Computed values

Task: estimate the a collision-limit estimate on PBE0-D3(BJ) with Lindemann falloff result for the gas-phase reaction Al(N(CH3)2)2(CH3O) → Al(N(CH3)2)(CH3O) + N(CH3)2 (remark: not checked against measurements).
Answer: log₁₀ k_ub (s⁻¹), upper bound at T = 300 °C and p(N2) = 100 Pa -12.7

Task: estimate the HSE06 on r2SCAN+rVV10 geometries result for a free-standing (100) film of 6 cation layers cut from antipolar orthorhombic (Pbca) Hf0.5Zr0.5O2 (indexed on a 10.0 × 5.2 × 5.1 Å cell, Hf and Zr in alternate planes, at -3% biaxial strain, bare) (remark: not checked against measurements; it may have no barrier to the lower form; only metastable).
Answer: γ_surf (mean of both faces, relative to the equally strained crystal) 1.80 J m⁻², energy difference ΔE relative to the undeformed monoclinic (P21/c) bulk crystal 605.4 meV per cation and unsigned vacuum potential jump ΔV_vac between opposite faces 0.03 eV

Task: estimate the r²SCAN result for Mg on Si's site at the 30° Shockley partial in Si (Fd-3m) (Burgers vector 1/6⟨112⟩, line along ⟨110⟩, glide plane (111), core structure: glide set, with its core atoms paired along the line, one defect per 15.4 Å of line).
Answer: Mg nearest-neighbour distance at the dislocation core (q = 0) 2.51 angstrom, Loewdin partial charge of the magnesium atom at the dislocation core, for overall defect charge 0 1.37 e, lowest-energy site to core center distance (q = 0) 1.9 angstrom and ΔV/V (Voronoi) of its most favorable site in the clean core (q = 0) 8.2 %

Task: estimate the r2SCAN+rVV10 result for the reaction N-H* + SiH(NMe2)3 → N-SiH(NMe2)2* + HNMe2 (first ligand exchange) on beta-Si3N4 (0001) surface, 6.0 NH2/nm² + 6.0 NH/nm² (1.50 nm² cell) (remark: this method missed its lab check on barriers).
Answer: E_a (relative to the adsorbed state) 1.46 eV, E_TS − E(separated reactants) 0.84 eV, ΔE‡_rev (adsorbed products) 1.70 eV and overall reaction barrier, maximum energy rise from any state to a subsequent state, including product desorption 1.46 eV

Q: What does GGA-PBEsol give for interstitial Mo at the 1/2⟨111⟩ screw dislocation in Mo (Im-3m) (Burgers vector 1/2⟨111⟩, line along ⟨111⟩, one defect per 8.1 Å of line)?
A: The separation between the most favourable binding site and the centre of the dislocation core is 1.4 angstrom and the ΔV/V (Voronoi) of its most favorable site in the clean core is 2.7 %.

Q: What does LC-ωPBE-D3(BJ)/SMD//B3LYP-D4 with no outer waters give for the aqueous conversion of [InF(H2O)5]²⁺ (octahedral, singlet) to [InF(H2O)6]²⁺ (pentagonal bipyramidal, singlet) (balanced by liquid water) (remark: not checked against measurements)?
A: The change in standard Gibbs free energy at 25 °C is 28.0 kJ/mol.

Task: estimate the r2SCAN-D4//ωB97X-D3(BJ) result for gaseous Rh(dmae)2⁺ (singlet, cation of: bis(2-dimethylaminoethoxo)rhodium).
Answer: singlet–triplet electronic energy gap (E_T − E_S) 0.06 eV

Task: estimate the r²SCAN result for a Ga atom (bonded to 6 O at 1.89 to 2.16 Å) in In-Ga-O in the amorphous phase (In:Ga at. ratio 1:5) (defect-free, quenched sample 1) (remark: such values missed their lab check; a learned potential made the glass).
Answer: nuclear quadrupole coupling constant C_Q of ⁷¹Ga -5.1 MHz and EFG asymmetry parameter η 0.57

Q: What does r2SCAN-D4//ωB97X-D3(BJ) give for cleavage of the PbF–O bond in gas-phase PbOF (remark: not checked against measurements)?
A: The ΔE_diss(0 K) is 2.90 eV.

Task: estimate the LAK result for Sr2LiGe3 (Fmmm, #69) (r2SCAN structure, axes a < b < c).
Answer: areal ballistic conductance for transport normal to the (001) plane 0.0693 ×10¹⁵ S/m², areal ballistic conductance for transport normal to the (100) plane 0.105 ×10¹⁵ S/m², areal ballistic conductance for transport normal to the (010) plane 0.0506 ×10¹⁵ S/m², areal ballistic conductance for transport normal to the (110) plane 0.0833 ×10¹⁵ S/m², areal ballistic conductance for transport normal to the (101) plane 0.0972 ×10¹⁵ S/m² and areal ballistic conductance for transport normal to the (011) plane 0.0647 ×10¹⁵ S/m²

Task: estimate the r²SCAN result for an O vacancy near the interface of amorphous SiO2 on amorphous InGaZnO4 (5.9 Å into the amorphous SiO2 from interface 2, total charge 0, reaction: Si-Si + H2O → Si-OH + H-Si) (remark: one path at one site in one model; not checked against measurements).
Answer: forward reaction barrier 1.87 eV, E_TS − E_FS 1.85 eV and ΔE_rxn 0.02 eV

Task: estimate the rev-vdW-DF2 result for the reaction Al(acac)(CH3)* → Al(CH3)* + acac* on Al/Ni-terminated NiAl(110) (acac: acetylacetonate) (remark: this method puts whole depositions too far uphill).
Answer: reaction energy at infinite separation of the adsorbed species 0.86 eV

Task: estimate the RPBE ΔSCF on r2SCAN+rVV10 geometries result for a Si atom (bonded to 2 H and 2 N, and to Si of the surface) of intact adsorbed SiH2(NEt2)2 on clean (001)-oriented C54 TiSi2 surface (coverage 0.64 per nm²) (remark: not checked against measurements; the thin slab distorts; the surface is metastable, as it has a lower form; partly dissociated, with a bond stretched by over 18%).
Answer: core-level Si 2p3/2 binding-energy shift (relative to Si bonded to 2 H and 2 N in gaseous SiH2(NEt2)2, after adding the adsorbate-free surface's work function) -2.27 eV

Q: What does r2SCAN on HSE06 geometries give for a vacancy of Hf in HfSiO4 (I41/amd) (charge -3, spin 1/2, about Cs symmetry, nucleus: O with 1 Si at 1.61 Å and 2 Hf at 2.13 to 2.30 Å, 2.74 Å from the atom with the most spin, mean of 2 alike) (remark: this charge is never the stable one; in a test radical the isotropic part was over 25% off the all-electron value)?
A: The isotropic ¹⁷O HFCC is -1.97 MHz and the ¹⁷O anisotropic HFCC A_aniso (A∥ = A_iso + 2A_aniso) is -5.18 MHz.

Q: What does harmonic transition-state theory on rev-vdW-DF2 give for H2O* + Cl* -> HCl* + OH* on Ru (0001) (remark: this method missed its lab check on barriers; only an estimate, as no saddle converged)?
A: The log10 of the forward rate constant in s⁻¹ at 200 °C, per site at unit coverages is -1.3, the log10 of the forward rate constant in s⁻¹ at 300 °C, per site at unit coverages is 1.2, the log10 of the forward rate constant in s⁻¹ at 400 °C, per site at unit coverages is 3.0 and the log10 k_b (s⁻¹ per site, unit coverages) at 300 °C is 12.8.

Q: What does r2SCAN+rVV10 on rescaled rev-vdW-DF2 geometries give for Zn in place of one Nb atom 0.7 Å below the Si-terminated NbSi2(10-12) surface (remark: the same calculation in rev-vdW-DF2 missed its lab check on pure metals)?
A: The substitution energy of Zn for Nb relative to bulk Zn and bulk Nb is 1.85 eV and the energy change on moving the impurity to this site from an equivalent site 4.1 Å below the surface is -2.07 eV.